DFT results

Compound  Space group  System  Method  Remark  Result
(0001)-oriented α-Al₂O₃ with a hydroxylated surface (15.3 bridging OH sites/nm²)  -  band of the rock of CH3 bonded to Si (mixed with the antisymmetric Si-C stretch of CH3 bonded to Si; the lower in wavenumber of 2 such; one mode per cell) at the reacting site after the step O-H* + SiMe2(NMe2)2 → O-SiMe2(NMe2)* + HNMe2, 1.4 nm² cell  rev-vdW-DF2  such values missed their lab check in r2SCAN+rVV10; the product may have lower forms  harmonic wavenumber 651 cm-1
Ge (Fd-3m) doped with 1.56 at.% substitutional Al (6.8×10²⁰ cm⁻³)  -  periodic array of neutral dopants, at the undoped r2SCAN lattice, no spin-orbit coupling, conduction band edge taken at L  TASK on r2SCAN geometries  not checked against measurements  energy of the conduction valley at Γ relative to the band edge (undoped host) -0.077 eV; change on doping in the energy of the conduction valley at Γ relative to the band edge 0.040 eV; energy of the conduction valley at 0.81 of the way from Γ to X relative to the band edge (undoped host) 0.439 eV; change on doping in the energy of the conduction valley at 0.81 of the way from Γ to X relative to the band edge -0.031 eV
diamond cubic Si  Fd-3m  interstitial H next to interstitial O, charge +1, atom: Si with 1 H at 1.58 Å, 1 O at 1.61 Å and 2 Si at 2.30 to 2.31 Å, 1.6 Å from the defect  r2SCAN ΔSCF  such values missed their lab check; one k-point can split like atoms by about 0.3 eV; the frozen core may make Si's shifts 10 to 20% too large  initial-state part of the Si 2p shift (relative to the perfect crystal) 1.32 eV; final-state (screening) part of the Si 2p shift (relative to the perfect crystal) 0.32 eV
β-Si₃N₄(0001), surface coverage 6.0 NH₂ nm⁻² and 6.0 NH nm⁻²  -  reaction N-SiCl3* + N2H4 → N-SiCl2(NHNH2)* + HCl (co-reactant's ligand exchange; following N-H* + SiCl4 → N-SiCl3* + HCl; the grafted Si is bonded to one NH of the surface), 1.50 nm² cell  HSE06-D3(BJ)//r2SCAN+rVV10  not checked against measurements; other bonds change too  reaction energy (from the separated reactants to the separated products) 0.35 eV; reaction energy (from the separated reactants to the adsorbed products, before desorption) -0.84 eV; desorption energy of the gaseous product 1.19 eV
overall reaction Mo(C₆H₆)₂(g) + 6 CH₃CH₂OH(g) → Mo(s) + 6 CH₃CHO(g) + 6 C₂H₄(g)  -  -  RPBE//rev-vdW-DF2  this method missed its lab check, putting depositions too far uphill  electronic reaction energy 3.34 eV; reaction free energy with each gas at 1 bar (200 °C) -1.84 eV; reaction free energy with each gas at 1 bar (300 °C) -2.75 eV; reaction free energy with each gas at 1 bar (400 °C) -3.67 eV
underdense amorphous InGaZnO₄ of density 5.24 g/cm³  -  In atom (bonded to 5 O; 3.47 Å from the defect) at interstitial H (charge -1; as a hydroxyl; nearest metals Zn at 2.4 Å, Zn at 2.4 Å, Ga at 2.6 Å, In at 2.9 Å and In at 3.5 Å)  LAK on r2SCAN geometries  such values missed their lab check, which had only other elements; a learned potential made the glass; it may ionize in a larger cell; metals trap two of the electrons, and in HSE06 such forms are almost never as stable as charge +1  quadrupole coupling C_Q of ¹¹⁵In -399 MHz
wurtzite GaN co-doped with Mg (4.17% of cation sites) and Nb (2.08% of cation sites)  -  stress-free, one quasi-random Ga45Mg2NbN48 cell  LDA  the same calculation in r2SCAN+rVV10 missed its lab check  optical permittivity perpendicular to c 5.76; optical permittivity along c 5.97
C  Fd-3m  interstitial H, net spin 0 μB at charge +1 and 1 μB at charge 0  r²SCAN  such values missed their lab check  relaxation energy (charge +1, from the geometry of charge 0) 0.16 eV; Huang Rhys factor (charge +1, from the geometry of charge 0) 2.3; effective phonon energy (charge +1, along the +1/0 configuration coordinate) 70 meV; relaxation energy (charge 0, from the geometry of charge +1) 0.71 eV; Huang Rhys factor (charge 0, from the geometry of charge +1) 6.2; effective phonon energy (charge 0, along the +1/0 configuration coordinate) 114 meV
N₂H₄* → NH₂NH* + H* on Hf/N-terminated HfN(100)  -  -  RPBE//rev-vdW-DF2  the barrier may be too low, as DFT didn't follow the whole path  energy of the transition state relative to the gas-phase reactant 0.10 eV
cubic Y2O3  Ia-3  Al on Y's site next to a vacancy of Y, charge -3, C1 symmetry  RPBE at r2SCAN's lattice  -  mean distance from Al to 2 O neighbours (for the defect's Al) 1.809 Å
pristine W(110)  -  HfI4 adsorbed on a full inhibitor layer of aniline (bound by aniline → C6H6N* + ½ H2; 2.0 per nm²), 1.48 nm² cell  transition-state theory on rev-vdW-DF2//r2SCAN+rVV10  not checked against measurements; the inhibitors move aside, over an unknown barrier; with estimated vibrations  Arrhenius activation energy of molecular desorption (250 °C) 2.83 eV; log10 of the rate constant of molecular desorption in s⁻¹ (150 °C) -15.0; log10 of the rate constant of molecular desorption in s⁻¹ (250 °C) -8.5; log10 of the rate constant of molecular desorption in s⁻¹ (350 °C) -4.1
reaction Rh(EtCp)* → Rh* + (EtCp)* on Rh(111)  -  -  harmonic transition-state theory on RPBE//rev-vdW-DF2  DFT didn't follow the whole path  log10 of the forward rate constant in s⁻¹ (200 °C) -3.6; log10 of the forward rate constant in s⁻¹ (300 °C) -0.8; log10 of the forward rate constant in s⁻¹ (400 °C) 1.1; log10 of the backward rate constant in s⁻¹ (300 °C, per site at unit coverages) 7.2
the aqueous cleavage of the Si-O bond of SiF-O at a corner of the cube Si8O12, whose other corners bear H (a cluster model of SiO2) by water  -  3 further explicit waters, in pure water, associative path  LC-ωPBE-D3(BJ)/SMD//B3LYP-D4  this method missed its lab check  Gibbs energy barrier at 25 °C (largest rise from the reactants or any minimum reached first) 60.3 kJ/mol; log10 of the Eyring rate per bond in s⁻¹ (25 °C, in pure water) 2.2
bare Ru(0001)  -  surface Ru atom (bonded to 9 Ru, and to Ta of the adsorbate; level with the adsorbate-free surface's top heavy atom) beside intact adsorbed TaF5, coverage 0.99 per nm²  PBEsol ΔSCF on r2SCAN+rVV10 geometries  its lab check passed, but had no case like this  core-level Ru 3d5/2 binding energy (from the Fermi level, calibrated to one measured line) 279.50 eV; core-level Ru 3d5/2 binding-energy shift (relative to the substrate's own line) -0.49 eV
quartz (silica)  P3₂21  B-C pair (B_Si–C_O), charge +1, C1 symmetry, local vibrational mode: the highest of 4, mainly a stretch of O-C  r²SCAN  its lab check passed, but had no case like this  harmonic wavenumber 1488 cm-1; harmonic wavenumber (¹⁰B in place of ¹¹B at the defect's B) 1489 cm-1; harmonic wavenumber (¹³C in place of ¹²C at the defect's C) 1454 cm-1; harmonic wavenumber (¹⁸O in place of ¹⁶O at an O 1.28 Å from the defect's C) 1453 cm-1
amorphous In-Ga-Zn oxide (In:Ga:Zn = 3:1:2)  -  O atom (bonded to 1 In, 1 Ga and 1 Zn; 3.90 Å from the defect) at interstitial H (charge +1; as a hydroxyl; nearest metals Zn at 2.3 Å, Zn at 2.3 Å, Zn at 2.5 Å, In at 2.6 Å and In at 2.7 Å)  HSE06 on r2SCAN geometries  such values missed their lab check; a learned potential made the glass  quadrupole coupling C_Q of ¹⁷O -4.29 MHz